Calculated properties

SCAN gives cubic RhMg [No. 221] (at the lattice parameters of RhAl) a density of states within about 0.2 eV of the Fermi level of 0.427 states/eV per atom.

LDA gives orthorhombic Na3SbAs2Cl2 [No. 42] (at 4.5 GPa) (remark: doubtful) a density of states within about 0.2 eV of the Fermi level of 0.336 states/eV per atom.